DFT results

- Hg4S2SeTe (space group R3m, No. 160): PET-MAD-S 1.6 (machine-learned potential) lowest optical phonon at the zone centre (negative if imaginary) 17.36 cm⁻¹
- AgCaYF6 (space group P3, No. 143): WC mean electron mass 0.65 m_e